[RPBE//rev-vdW-DF2] reaction Mo(N(CH3)2)* + H* → Mo* + HN(CH3)2* on Mo(111) (remark: this method puts whole depositions too far uphill): energy of reaction with all species adsorbed separately = 0.71 eV
[rev-vdW-DF2] reaction Rh(EtCp)(chd)* → Rh(cyclo[CH2CHCHCHCHCH])(EtCp)* + H* on Rh(111), chd: 1,3-cyclohexadiene (remark: this method puts whole depositions too far uphill): energy of reaction with all species adsorbed separately = -2.26 eV
[rev-vdW-DF2] CH3C(O)CHC(O)CHO* → CH3C(O)CHC(O)CO* + H* on Cu(111) (remark: not checked against measurements): energy of reaction with all species adsorbed separately = 0.46 eV
[rev-vdW-DF2] the reaction CH3CH2CHCH2* → CH3CHCHCH2* + H* on Ir(111) (remark: not checked against measurements): energy of reaction with all species adsorbed separately = -0.49 eV